Calculated properties

formula; symmetry; case; theory; remark; result
amorphous In-Ga-O with In:Ga = 1:1; -; "In atom (bonded to 5 O; 3.64 Å from the defect) at an O vacancy with one H 2.4 Å away (charge -1; as H on metal; the missing O was bonded to 1 In and 2 Ga; the metals nearest to the vacant site are Ga at 1.3 Å, In at 1.9 Å, Ga at 2.2 Å, Ga at 3.6 Å and In at 3.6 Å)"; HSE06 on r²SCAN geometries; "such values missed their lab check, which had only other elements; a learned potential made the glass; metals trap two of the electrons, and in HSE06 such forms are almost never as stable as charge +1"; nuclear quadrupole interaction constant C_Q(¹¹⁵In) -239 MHz
crystalline InF3; R-3c; etch reaction InF3(s) + PEt3(g) → InF3(PEt3)(g); ωB97M-V//r²SCAN+rVV10; only r2SCAN+rVV10 has a lab check's verdict; energy change of the overall reaction per etched atom 1.68 eV
pristine surface of amorphous HfO2; -; "Cl atom (in Cl3Hf; bonded to Hf, and to Hf of the surface) of reacted HfCl4 (split into Cl3Hf (on Hf and O) and Cl (on Hf)), coverage = 0.84/nm2"; PBEsol ΔSCF on r²SCAN+rVV10 geometries; "its lab check passed, but had no case like this; one small patch, and a learned potential made the glass; other products may be lower"; Cl 2p3/2 core-level binding energy (CLBE, from the surface's pre-adsorption vacuum level, aligned to one measured peak) 205.02 eV
Br_Ti defect at a depth of 2.8 Å in Si/Ti-terminated C54-TiSi2(131); -; lattice parameters a < b < c, Br moves off the lattice site on relaxation; r²SCAN+rVV10 on rescaled rev-vdW-DF2 geometries; "the same calculation in rev-vdW-DF2 missed its lab check on pure metals; a host atom moved far off its site; metastable, as a structure with a displaced host atom lies over 1 eV lower; reference state: a host atom moved far off its site; reference state: metastable, as a structure with a displaced host atom lies lower"; segregation energy relative to the equivalent site 4.6 Å below the surface (negative if this site is favored) -0.10 eV
Ir(111) with one fcc-bound O atom per four top-layer Ir atoms (2×2 periodicity); -; C atom (bonded to 2 H and 2 C) of intact adsorbed CpH, coverage = 0.98/nm2; PBEsol ΔSCF on r²SCAN+rVV10 geometries; "its lab check passed, but had no case like this; a bond of the surface opens"; C 1s BE (vs. E_F, one-point calibration to experiment) 284.20 eV
Si-O bond breaking by HF(aq) in SiO2 modeled as a SiF3-OSiH3 cluster; -; 6 added explicit waters, c(etchant) = 1 mol/L, along the associative path; ωB97M-V/SMD//B3LYP-D4; this method missed its lab check; "free energy of the pre-reaction complex with respect to the isolated reactants at 25 °C 26.9 kJ mol⁻¹; ΔG of the first intermediate (adduct) vs. separated reactants at 25 °C -12.3 kJ mol⁻¹; G(TS2) − ΣG(isolated reactants) for the Si–O bond-forming step at 25 °C 12.5 kJ mol⁻¹; relative Gibbs energy of the adduct INT2 (25 °C, separated reactants as zero) -4.8 kJ mol⁻¹; ΔG(separated reactants → adduct IM3) at 25 °C -11.9 kJ mol⁻¹; ΔG(separated reactants → TS4) at 25 °C (H transfer with Si–O bond breaking) 11.7 kJ mol⁻¹"
Ni2Si; Pnma; Ta on Ni's site, the lowest of the inequivalent sites; RPBE on r²SCAN geometries; not checked against measurements; solution energy of Ta relative to bulk Ta and bulk Ni 0.98 eV
β-Si3N4(10-10) with 4.5 NH2 and 4.5 NH per nm²; -; "F atom (bonded to W; one of 6 alike) of intact adsorbed WF6, coverage 0.76 per nm²"; PBEsol ΔSCF on r²SCAN+rVV10 geometries; "its lab check passed, but had no case like this; a bond of the surface opens; less sure, as electrons probably drifted into a level that the hole pulls down"; F 1s core-level binding energy (CLBE, from the surface's pre-adsorption vacuum level, aligned to one measured peak) 688.86 eV
fluorinated hexagonal (wurtzite) ZnO(10-10) with a surface F density of 11.9 nm⁻²; -; reacted ClF3 (split into ClF2 (on O and Zn) and F (on Zn)), coverage = 0.75/nm2; r²SCAN on r²SCAN+rVV10 geometries; "the surface is metastable, as it has a lower form; other products may be lower"; change in the vacuum energy level from the adsorbate-free to the adsorbate-covered surface -0.07 eV
gas-phase protolysis MoH2(EtCp)2 + CH3OH → MoH(CH3O)(EtCp)2 + H2; -; -; transition-state theory with Eckart tunneling on r²SCAN-D4//ωB97X-D3(BJ); the same calculation in ωB97M-V missed its lab check on rates; "log10 of the high-pressure-limit rate constant (cm³ molecule⁻¹ s⁻¹) at 100 °C -42.3; log10 of the high-pressure-limit rate constant (cm³ molecule⁻¹ s⁻¹) at 200 °C -36.5; log10 of the high-pressure-limit rate constant (cm³ molecule⁻¹ s⁻¹) at 300 °C -32.7; log10 of the high-pressure-limit rate constant (cm³ molecule⁻¹ s⁻¹) at 400 °C -29.9"
the reaction Mo(N(CH3)2)3* → Mo(N(CH3)2)2* + N(CH3)2* on Mo/Si-terminated tetragonal MoSi2(110); -; -; rev-vdW-DF2; this method puts whole depositions too far uphill; reaction energy E_rxn, non-interacting separate adsorbates 0.12 eV
single Sn adatom on bare CoSi2(111), ending in a Si-Co-Si trilayer; -; -; transition-state theory on r²SCAN+rVV10; this method missed its lab check on barriers; "surface-diffusion hop rate per path, lowest-barrier direction, 25 °C 56 s⁻¹; surface-diffusion hop rate per path, lowest-barrier direction, 100 °C 7400 s⁻¹; surface-diffusion hop rate per path, lowest-barrier direction, 250 °C 2e+06 s⁻¹; surface-diffusion hop rate per path, lowest-barrier direction, 400 °C 4.3e+07 s⁻¹"